DFT (r2SCAN) run on Cu3Ag2F10 (C2/m) finished: V/N = 11.9 Å^3/atom
DFT (r2SCAN) run on KPuAs2O8 (C2/m) finished: V/N = 18.6 Å^3/atom
DFT (r2SCAN) run on Sc6As2P3S (C2/m) finished: V/N = 19.2 Å^3/atom
DFT (r2SCAN) run on MnCaSb3 (Pbcm) finished: V/N = 25.8 Å^3/atom
r2SCAN+rVV10 run on C10H14Cu2N4O8 (P-1) finished: V/N = 8.9 Å^3/atom
r2SCAN+rVV10 run on GaCs4I5 (I4) finished: V/N = 52.3 Å^3/atom
DFT (r2SCAN) run on GaNiIr2 (P4/mmm) finished: V/N = 13.1 Å^3/atom
DFT (r2SCAN) run on Hf2AlBi3 (P-4m2) finished: V/N = 24.1 Å^3/atom